Relaxed structures from a DFT study of P on Si's site at the C core of the 90° Shockley partial in SiC (F-43m)

They can include metastable forms and reference structures, such as a clean host or a free molecule. Learned potentials proposed many of the starting structures, and made any amorphous part.

The defect in the dipole's cell (C288PSi287, charge +1), relaxed in r2SCAN:
576
Lattice="15.0888 -15.1411 0.0158 16.9147 15.1411 -0.0209 0 0 12.3218" pbc="T T T"
Si 17.457 -12.286 0.011
C 12.055 -10.414 0.01
Si 13.838 -9.777 0.009
C 8.444 -7.881 0.017
C 13.826 -7.881 0.006
Si 15.61 -7.254 0.006
C 15.651 -5.361 0.004
C 20.928 -5.383 0.006
Si 22.697 -4.806 0.014
Si 6.601 -4.694 0.011
Si 17.435 -4.734 0.004
C 27.844 -2.917 0.007
C 6.525 -2.803 0.006
Si 2.874 -2.196 0.011
Si 14.035 -2.196 0.002
Si 19.341 -2.208 0.005
C 2.613 -0.309 0.032
C 14.294 -0.313 0.003
Si 0.809 0.321 0.004
Si 6.049 0.36 0.017
C 16.277 2.212 -0.002
C 27.268 2.158 0.005
Si 18.076 2.845 -0.004
Si 29.046 2.831 -0.007
Si 12.823 2.899 0
C 18.153 4.733 0.001
C 23.549 4.68 0.029
C 12.867 4.765 0.006
Si 25.353 5.333 0.005
Si 14.629 5.378 0.003
Si 19.949 5.355 0.005
C 9.34 7.241 -0.003
C 14.636 7.255 0.006
C 19.967 7.251 0.002
Si 11.106 7.848 0.02
Si 16.401 7.888 0
Si 21.756 7.888 0.007
C 11.082 9.713 0.047
C 16.362 9.774 -0.004
C 21.731 9.789 -0.004
Si 12.83 10.353 0.006
Si 18.128 10.409 -0.007
C 18.029 12.298 -0.015
Si 14.472 12.908 -0.018
Si 10.913 0.501 0.138
Si 23.547 2.757 0.066
Si 24.533 -2.31 0.157
C 25.054 -0.494 0.605
Si 8.813 0.505 1.166
C 26.587 -0.493 1.314
C 9.412 -2.731 1.448
C 13.051 -12.935 1.546
C 14.738 -10.406 1.548
C 20.03 -10.367 1.53
Si 16.506 -9.773 1.547
C 11.132 -7.885 1.547
C 16.492 -7.884 1.545
C 21.776 -7.882 1.537
Si 12.931 -7.252 1.548
Si 18.261 -7.254 1.545
Si 23.545 -7.295 1.548
C 12.97 -5.351 1.547
C 18.294 -5.369 1.543
C 7.551 -5.297 1.547
Si 20.065 -4.758 1.549
Si 9.369 -4.66 1.508
Si 14.774 -4.729 1.546
C 20.152 -2.87 1.539
C 14.886 -2.836 1.545
Si 11.339 -2.15 1.526
Si 16.701 -2.203 1.538
C 22.171 -0.384 1.49
C 16.936 -0.317 1.526
Si 18.753 0.316 1.505
Si 30.172 0.312 1.511
C 3.259 2.229 1.533
C 13.647 2.22 1.541
C 18.96 2.2 1.529
C 8.448 2.319 1.466
Si 20.793 2.804 1.536
Si 4.982 2.902 1.516
Si 10.199 2.946 1.525
Si 15.423 2.851 1.541
C 15.495 4.737 1.543
C 20.848 4.706 1.542
C 26.244 4.667 1.539
C 10.219 4.796 1.539
Si 6.696 5.399 1.507
Si 11.989 5.38 1.545
Si 17.274 5.369 1.542
C 17.29 7.259 1.541
C 22.668 7.251 1.549
Si 13.748 7.872 1.548
Si 19.072 7.891 1.541
C 13.713 9.749 1.549
C 19.041 9.786 1.536
Si 15.463 10.395 1.537
Si 20.821 10.431 1.536
C 15.368 12.28 1.524
Si 17.108 12.93 1.524
C 16.884 14.821 1.518
Si 14.815 -12.296 1.55
Si 11.133 -9.802 1.552
Si 7.546 -7.229 1.559
C 23.539 -5.437 1.553
Si 25.292 -4.839 1.622
C 3.824 -2.814 1.556
Si 21.913 -2.263 1.553
Si 26.962 -2.328 1.551
Si 5.61 -2.144 1.568
C 5.335 -0.257 1.613
C 11.757 -0.298 1.589
Si 3.479 0.342 1.564
Si 13.499 0.33 1.559
Si 26.273 2.731 1.552
Si 22.655 5.33 1.568
C 11.988 7.244 1.557
C 25.249 -2.993 1.704
C 24.383 2.107 1.657
Si 23.922 0.238 1.872
C 9.092 -0.276 2.893
Si 8.602 -2.103 3.021
C 29.275 -0.336 3.01
Si 21.338 0.271 3.023
Si 27.403 0.267 2.965
Si 7.577 2.946 3.014
C 7.579 4.802 3.042
C 15.714 -12.927 3.089
Si 17.464 -12.288 3.092
C 12.051 -10.421 3.089
C 17.395 -10.402 3.087
Si 13.835 -9.782 3.087
Si 19.149 -9.763 3.081
C 8.443 -7.883 3.096
C 13.824 -7.886 3.086
C 19.132 -7.889 3.082
Si 15.608 -7.257 3.085
Si 20.894 -7.278 3.08
Si 10.238 -7.229 3.084
C 15.648 -5.366 3.084
C 20.904 -5.417 3.084
C 10.259 -5.301 3.071
Si 22.667 -4.847 3.09
Si 12.083 -4.703 3.086
Si 17.43 -4.737 3.084
Si 6.653 -4.636 3.094
C 22.676 -3.019 3.076
C 27.841 -2.903 3.099
C 12.168 -2.804 3.095
C 17.538 -2.848 3.079
C 6.647 -2.669 3.092
Si 2.866 -2.199 3.089
Si 14.027 -2.19 3.089
Si 19.323 -2.222 3.08
C 2.621 -0.307 3.087
C 14.297 -0.307 3.111
C 19.547 -0.336 3.057
Si 0.821 0.322 3.07
Si 10.864 0.347 3.091
Si 16.102 0.325 3.087
C 11.014 2.239 3.06
C 16.285 2.212 3.078
C 21.659 2.154 3.097
C 27.243 2.164 3.065
C 5.821 2.352 3.068
Si 18.084 2.843 3.075
Si 29.034 2.82 3.061
Si 12.789 2.855 3.077
C 12.846 4.736 3.084
C 18.159 4.735 3.079
C 23.547 4.681 3.129
Si 25.354 5.33 3.087
Si 9.341 5.4 3.073
Si 14.618 5.363 3.083
Si 19.957 5.358 3.083
C 14.628 7.245 3.086
C 9.336 7.257 3.081
C 19.978 7.262 3.08
Si 11.107 7.847 3.101
Si 16.396 7.882 3.081
Si 21.773 7.905 3.085
C 11.087 9.702 3.127
C 16.359 9.77 3.077
C 21.763 9.828 3.076
Si 12.826 10.358 3.094
Si 18.124 10.406 3.074
C 18.023 12.295 3.065
Si 14.462 12.917 3.054
Si 6.013 0.5 3.215
Si 23.534 2.761 3.187
Si 24.357 -2.344 3.264
C 23.843 -0.513 3.73
Si 8.105 0.51 4.25
C 22.305 -0.505 4.404
C 26.731 -0.38 4.548
C 8.437 2.322 4.549
C 13.037 -12.939 4.622
Si 14.808 -12.301 4.628
C 14.734 -10.41 4.628
C 20.029 -10.364 4.63
Si 11.151 -9.779 4.629
Si 16.503 -9.776 4.627
C 11.141 -7.872 4.623
C 16.489 -7.888 4.626
C 21.777 -7.88 4.621
Si 18.257 -7.258 4.622
Si 23.545 -7.284 4.637
Si 7.545 -7.231 4.637
Si 12.936 -7.248 4.625
C 12.974 -5.351 4.622
C 18.288 -5.377 4.624
C 23.542 -5.426 4.643
C 7.551 -5.301 4.633
Si 20.059 -4.77 4.622
Si 9.366 -4.662 4.623
Si 14.776 -4.73 4.624
C 20.138 -2.895 4.62
C 3.806 -2.832 4.623
C 14.889 -2.841 4.624
C 9.405 -2.734 4.619
Si 21.905 -2.329 4.607
Si 26.958 -2.271 4.631
Si 16.698 -2.204 4.621
Si 5.575 -2.145 4.628
C 16.94 -0.319 4.621
Si 3.417 0.334 4.646
Si 13.435 0.34 4.648
Si 18.739 0.317 4.603
Si 30.152 0.309 4.57
C 3.253 2.228 4.622
C 13.636 2.222 4.621
C 18.949 2.204 4.618
Si 15.421 2.847 4.618
Si 20.774 2.821 4.622
Si 26.341 2.81 4.638
Si 4.977 2.908 4.62
Si 10.193 2.902 4.598
C 15.493 4.734 4.622
C 20.841 4.718 4.628
C 26.28 4.712 4.622
C 10.214 4.771 4.609
Si 22.648 5.342 4.65
Si 6.697 5.398 4.593
Si 11.983 5.371 4.626
Si 17.274 5.366 4.62
C 11.985 7.238 4.638
C 17.289 7.255 4.62
C 22.665 7.258 4.631
Si 13.747 7.867 4.627
Si 19.07 7.885 4.621
C 13.713 9.742 4.627
C 19.037 9.778 4.614
Si 15.461 10.396 4.616
Si 20.815 10.421 4.614
C 15.364 12.286 4.602
Si 17.108 12.931 4.602
C 16.886 14.823 4.584
Si 25.3 -4.826 4.683
C 25.273 -2.973 4.737
Si 11.297 -2.153 4.651
C 5.162 -0.283 4.682
C 11.576 -0.268 4.694
C 24.557 2.142 4.742
Si 24.989 0.263 4.951
C 7.825 -0.283 5.961
Si 21.51 0.261 6.044
Si 19.335 -2.22 6.148
Si 8.32 -2.137 6.093
C 19.635 -0.339 6.103
C 29.358 -0.34 6.126
Si 27.567 0.265 6.081
C 21.69 2.154 6.139
C 5.873 2.257 6.144
Si 7.587 2.933 6.102
C 7.578 4.791 6.128
Si 9.343 5.388 6.148
C 18.028 12.297 6.146
Si 14.468 12.908 6.144
C 15.708 -12.927 6.17
Si 17.457 -12.286 6.172
C 12.054 -10.414 6.171
C 17.394 -10.398 6.168
Si 13.837 -9.778 6.17
Si 19.147 -9.745 6.162
C 8.444 -7.881 6.178
C 13.824 -7.882 6.167
C 19.137 -7.87 6.163
Si 15.608 -7.255 6.166
Si 20.905 -7.259 6.16
Si 10.242 -7.239 6.165
C 15.647 -5.363 6.166
C 20.927 -5.382 6.166
C 10.274 -5.327 6.151
Si 22.697 -4.79 6.181
Si 6.601 -4.694 6.172
Si 12.092 -4.714 6.162
Si 17.431 -4.736 6.163
C 22.753 -2.903 6.191
C 27.838 -2.917 6.169
C 6.525 -2.803 6.167
C 12.199 -2.823 6.162
C 17.542 -2.845 6.162
Si 2.873 -2.196 6.172
Si 14.036 -2.197 6.164
C 2.613 -0.309 6.193
C 14.295 -0.314 6.165
Si 0.809 0.321 6.165
Si 16.091 0.324 6.152
Si 6.05 0.361 6.178
C 16.278 2.211 6.159
C 27.267 2.158 6.166
C 11.07 2.347 6.153
Si 18.078 2.844 6.155
Si 23.545 2.757 6.226
Si 29.045 2.831 6.154
Si 12.823 2.899 6.16
C 18.154 4.733 6.162
C 23.55 4.681 6.191
C 12.867 4.765 6.166
Si 25.353 5.333 6.166
Si 14.629 5.378 6.163
Si 19.951 5.353 6.167
C 9.337 7.247 6.159
C 14.635 7.256 6.166
C 19.968 7.25 6.164
Si 11.104 7.852 6.181
Si 16.4 7.888 6.161
Si 21.757 7.888 6.168
C 11.078 9.717 6.209
C 16.362 9.774 6.156
C 21.731 9.789 6.158
Si 12.827 10.355 6.167
Si 18.127 10.408 6.154
Si 24.523 -2.321 6.328
Si 10.913 0.501 6.298
C 25.053 -0.501 6.766
Si 8.813 0.505 7.327
C 26.587 -0.493 7.477
C 9.412 -2.731 7.609
C 22.17 -0.386 7.65
C 8.448 2.319 7.626
C 13.052 -12.935 7.707
Si 14.815 -12.296 7.711
C 14.738 -10.406 7.709
C 20.03 -10.366 7.691
Si 11.133 -9.802 7.713
Si 16.506 -9.773 7.708
C 11.132 -7.885 7.708
C 16.492 -7.884 7.706
C 21.776 -7.881 7.698
Si 12.931 -7.253 7.709
Si 18.261 -7.254 7.703
Si 23.545 -7.294 7.713
Si 7.546 -7.23 7.72
C 12.97 -5.351 7.709
C 18.294 -5.369 7.704
C 23.539 -5.435 7.725
C 7.551 -5.297 7.709
Si 20.065 -4.759 7.702
Si 9.369 -4.66 7.669
Si 14.774 -4.729 7.707
C 20.154 -2.871 7.7
C 3.824 -2.814 7.716
C 14.886 -2.836 7.711
Si 21.915 -2.264 7.705
Si 26.963 -2.327 7.717
Si 11.339 -2.15 7.688
Si 16.701 -2.203 7.701
Si 5.61 -2.144 7.729
C 11.757 -0.298 7.75
C 16.937 -0.318 7.688
Si 3.479 0.342 7.725
Si 13.499 0.33 7.719
Si 18.756 0.315 7.655
Si 30.173 0.312 7.672
C 3.26 2.229 7.694
C 13.647 2.22 7.702
C 18.961 2.198 7.691
Si 26.273 2.729 7.713
Si 20.794 2.8 7.696
Si 4.982 2.902 7.677
Si 10.199 2.947 7.685
Si 15.423 2.851 7.701
C 15.495 4.737 7.703
C 20.849 4.703 7.707
C 26.244 4.666 7.7
C 10.219 4.797 7.698
Si 22.655 5.329 7.729
Si 6.696 5.399 7.668
Si 11.989 5.38 7.705
Si 17.274 5.369 7.702
C 11.988 7.244 7.717
C 17.29 7.259 7.702
C 22.668 7.251 7.711
Si 13.748 7.872 7.708
Si 19.071 7.891 7.702
C 13.713 9.749 7.709
C 19.04 9.786 7.697
Si 15.463 10.395 7.697
Si 20.821 10.431 7.696
C 15.368 12.28 7.684
Si 17.108 12.93 7.684
C 16.885 14.821 7.679
Si 25.293 -4.839 7.788
C 5.335 -0.257 7.774
C 24.382 2.103 7.821
C 25.25 -2.993 7.881
Si 23.917 0.234 8.025
C 9.092 -0.276 9.054
Si 27.403 0.267 9.124
C 15.714 -12.926 9.25
C 12.051 -10.421 9.25
C 17.395 -10.401 9.248
Si 13.836 -9.781 9.248
Si 19.149 -9.763 9.242
C 13.826 -7.885 9.247
C 19.133 -7.887 9.243
Si 15.609 -7.256 9.245
Si 20.895 -7.282 9.24
Si 10.238 -7.229 9.245
C 15.652 -5.364 9.246
C 20.906 -5.416 9.245
C 10.259 -5.301 9.232
Si 12.083 -4.703 9.248
Si 17.435 -4.736 9.242
C 17.551 -2.847 9.248
Si 2.866 -2.198 9.25
Si 19.329 -2.212 9.223
Si 8.601 -2.103 9.182
C 2.622 -0.307 9.248
C 19.545 -0.334 9.218
C 29.275 -0.336 9.172
Si 0.822 0.322 9.231
Si 16.101 0.326 9.246
Si 21.33 0.264 9.168
C 11.014 2.238 9.22
C 16.285 2.212 9.239
C 27.244 2.164 9.226
C 5.821 2.352 9.229
Si 18.083 2.843 9.234
Si 29.035 2.821 9.221
Si 7.577 2.945 9.175
Si 12.788 2.855 9.237
C 12.846 4.736 9.244
C 18.159 4.735 9.24
C 7.579 4.802 9.203
Si 25.354 5.329 9.248
Si 9.342 5.397 9.234
Si 14.618 5.363 9.243
Si 19.956 5.358 9.244
C 14.628 7.244 9.246
C 9.338 7.253 9.242
C 19.978 7.262 9.241
Si 16.396 7.882 9.242
Si 21.772 7.905 9.246
C 16.359 9.77 9.237
C 21.763 9.828 9.237
Si 18.124 10.406 9.235
C 18.024 12.295 9.225
Si 14.466 12.917 9.216
Si 17.464 -12.287 9.253
C 8.443 -7.884 9.257
Si 22.669 -4.864 9.261
Si 6.653 -4.637 9.255
C 22.662 -3.008 9.3
C 27.846 -2.904 9.262
C 12.168 -2.804 9.257
C 6.646 -2.669 9.253
Si 14.025 -2.189 9.252
C 14.297 -0.306 9.272
Si 10.864 0.347 9.252
C 21.661 2.139 9.268
Si 23.537 2.758 9.349
C 23.546 4.678 9.291
Si 11.109 7.844 9.262
C 11.091 9.699 9.29
Si 12.83 10.356 9.255
Si 24.376 -2.343 9.435
Si 6.013 0.5 9.376
C 23.831 -0.531 9.908
Si 8.105 0.51 10.411
C 22.293 -0.559 10.564
C 26.727 -0.382 10.706
Si 30.153 0.31 10.731
C 8.438 2.321 10.71
C 16.887 14.824 10.745
C 13.038 -12.938 10.783
Si 14.81 -12.3 10.789
C 14.736 -10.408 10.789
C 20.029 -10.364 10.791
Si 11.151 -9.779 10.79
Si 16.505 -9.774 10.788
C 11.142 -7.872 10.784
C 16.492 -7.883 10.787
C 21.778 -7.881 10.782
Si 18.262 -7.255 10.783
Si 23.549 -7.294 10.799
Si 7.545 -7.231 10.798
Si 12.937 -7.247 10.786
C 12.975 -5.35 10.783
C 18.298 -5.364 10.785
C 23.548 -5.433 10.806
C 7.55 -5.301 10.794
Si 20.073 -4.782 10.784
Si 25.308 -4.833 10.845
Si 9.366 -4.662 10.784
Si 14.777 -4.729 10.785
C 20.201 -2.867 10.781
C 3.806 -2.832 10.784
C 14.892 -2.839 10.785
C 9.404 -2.734 10.78
P 21.917 -2.337 10.762
Si 26.967 -2.272 10.793
Si 11.296 -2.153 10.812
Si 16.699 -2.201 10.782
Si 5.575 -2.145 10.789
C 5.162 -0.283 10.843
C 16.939 -0.317 10.782
Si 3.417 0.334 10.807
Si 13.434 0.341 10.808
Si 18.734 0.321 10.764
C 3.253 2.229 10.783
C 13.635 2.222 10.782
C 18.947 2.204 10.778
Si 15.42 2.848 10.778
Si 20.771 2.819 10.783
Si 26.343 2.81 10.798
Si 4.977 2.907 10.781
Si 10.193 2.901 10.759
C 15.493 4.735 10.782
C 20.84 4.716 10.789
C 26.28 4.712 10.783
C 10.215 4.768 10.769
Si 22.648 5.341 10.811
Si 6.698 5.396 10.754
Si 11.984 5.369 10.787
Si 17.273 5.366 10.781
C 11.987 7.236 10.799
C 17.289 7.255 10.781
C 22.665 7.257 10.792
Si 13.748 7.866 10.788
Si 19.07 7.886 10.781
C 13.716 9.741 10.788
C 19.037 9.779 10.775
Si 15.463 10.396 10.777
Si 20.815 10.421 10.775
C 15.367 12.286 10.763
Si 17.11 12.931 10.763
C 25.282 -2.979 10.901
C 11.576 -0.268 10.855
C 24.558 2.139 10.901
Si 24.988 0.264 11.119
C 7.825 -0.284 12.122
Si 21.489 0.262 12.232
Si 27.567 0.265 12.241
C 15.708 -12.927 12.331
C 17.394 -10.397 12.329
Si 19.147 -9.746 12.324
C 19.137 -7.869 12.324
Si 20.905 -7.264 12.323
Si 10.243 -7.239 12.325
C 10.274 -5.327 12.312
Si 12.092 -4.714 12.323
C 22.728 -2.884 12.29
C 12.198 -2.822 12.322
C 17.555 -2.843 12.314
Si 8.32 -2.137 12.254
C 19.629 -0.335 12.266
C 29.358 -0.34 12.286
Si 16.089 0.326 12.314
C 21.691 2.148 12.294
C 5.873 2.256 12.305
C 11.071 2.347 12.314
Si 7.587 2.932 12.263
C 7.578 4.79 12.289
Si 9.344 5.384 12.309
